Calculated properties

With binary-encounter-Bethe (BEB) theory on G0W0 levels//ωB97X-D3(BJ), we obtain for gaseous YBr2(NH2) (name: amidodibromoyttrium) (remark: not checked against measurements) a total cross section for ionization by electron impact at 100 eV of 15.2 Å², a total cross section for ionization by electron impact at 200 eV of 11.6 Å², a total cross section for ionization by electron impact at 500 eV of 6.55 Å² and a total cross section for ionization by electron impact at 1000 eV of 3.92 Å². Calculations on gaseous B(iPr)Cl2 (name: dichloro(isopropyl)borane) with binary-encounter-Bethe (BEB) theory on G0W0 levels//ωB97X-D3(BJ) (remark: not checked against measurements) yield a total cross section for ionization by electron impact at 100 eV of 16.6 Å², a total cross section for ionization by electron impact at 200 eV of 12.9 Å², a total cross section for ionization by electron impact at 500 eV of 7.43 Å² and a total cross section for ionization by electron impact at 1000 eV of 4.47 Å². With binary-encounter-Bethe (BEB) theory on G0W0 levels//ωB97X-D3(BJ), we obtain for gaseous Ni(O2CH)2 (name: bis(formato)nickel) (remark: not checked against measurements; a ground state's spin is unsure) a total cross section for ionization by electron impact at 100 eV of 13.0 Å², a total cross section for ionization by electron impact at 200 eV of 11.7 Å², a total cross section for ionization by electron impact at 500 eV of 7.73 Å² and a total cross section for ionization by electron impact at 1000 eV of 4.94 Å². With binary-encounter-Bethe (BEB) theory on Hartree-Fock orbitals with an ωB97M-V threshold, we obtain for gaseous Ni(OH)(hfac) (name: (hexafluoroacetylacetonato)(hydroxo)nickel) (remark: not checked against measurements; its ionization threshold is unsure) a total cross section for ionization by electron impact at 100 eV of 18.5 Å², a total cross section for ionization by electron impact at 200 eV of 17.2 Å², a total cross section for ionization by electron impact at 500 eV of 11.6 Å² and a total cross section for ionization by electron impact at 1000 eV of 7.46 Å².